First-principles data

Ti in Fm-3m, (110) surface, 7.2 Å film by rev-vdW-DF2 (remark: doubtful: it includes the strain energy of another functional's geometry) => γ_surf 2.07 J/m2 [measured: Ti (phase not stated): mean surface energy 1.69 J/m² (at the melting point)]
LaSH in P4/nmm, tetragonal, (100)-oriented surface, 4.1 Å slab by HSE06@PBE => computed band gap Eg 3.67 eV
AuCuSn2 in P-6m2, hexagonal, (11-20)-oriented surface, 6.3 Å slab by DFT-PBEsol => γ_surf 0.90 J/m2
SnGe2 in P3m1, trigonal, Al_Ge (next to 4 Sn), substitution level 1/16 by DFT (r2SCAN) => energy of substitution 0.44 eV
Mg5In in P-62m, hexagonal, V_Mg (q = 0) (next to 3 In and 9 Mg), calculated in a cell of 36 atoms by DFT-PBEsol => average outward displacement of the defect's nearest neighbors -0.039 Å, maximum host-atom displacement 0.087 Å
AlBAs2 in R3m, rhombohedral, (11-20)-oriented surface, 7.4 Å slab by DFT (r2SCAN) => EA 4.41 eV
InGaAl2N4 in I-4, tetragonal, (100)-oriented surface, 11.5 Å slab by HSE06@PBE => computed band gap Eg 1.27 eV
InGaAl4N6 in Cm, monoclinic, C_N (site 1 of 6), substitution level 1/24 by DFT (r2SCAN) => a 16.69 Å, unit-cell edge length b 3.193 Å, length of lattice vector c 5.146 Å, ⟨d⟩ from the doped site to its 4 NNs 2.001 Å, relative change in volume per atom 0.745 %
HfWNi4 in C2/m, monoclinic, (100)-oriented surface, 11.7 Å slab by DFT-PBEsol => mean nearest-neighbour (NN) spacing 2.506 Å, film thickness measured between the outermost atomic centers 10.28 Å, closest atom–atom distance 2.447 Å
ZrTi3N4 in Cmmm, neutral N interstitial, 32-atom cell by DFT-PBE => maximum host-atom displacement 0.653 Å
sudburyite (PdSb) in P63/mmc, hexagonal, (11-20)-oriented surface, 8.1 Å slab by DFT (LDA) => near-Fermi-level density of states (DOS, window half-width ≈ 0.2 eV) 0.484 states/eV per atom
VO2, (100) slab, ≈11 Å thick, O → Se substitution at the outermost O sites by DFT (LDA) => mean nearest-neighbour (NN) spacing 1.902 Å, out-of-plane distance between the outermost atoms 12.50 Å, first-neighbor distance from a substitutional site to the film's host atoms 2.411 Å
NaCuCl2 in P3m1, trigonal by DFT-PBEsol => a 3.930 Å, length of lattice vector c 6.797 Å, ρ 2.875 g/cm^3, mean nearest-neighbour (NN) spacing 2.378 Å, mean interatomic distance between sodium and its 4 nearest neighbouring atoms 2.600 Å
FeB-type TiSi, Ge_Si, substitution level 1/16 by DFT-PBEsol => near-Fermi-level density of states (DOS, window half-width ≈ 0.4 eV) 0.402 states/eV per atom
zinc-blende CdSe, (110)-oriented surface, 8.6 Å slab by DFT (LDA) => EA 4.67 eV [measured: CdSe (wurtzite, P63mc): electron affinity 4.95 eV (300 K)]
MnCr2S4 in Fd-3m, cubic, S_i (q = 0), 28-atom supercell, elemental reference states by PET-OMat-S (machine-learned potential) => formation enthalpy 1.83 eV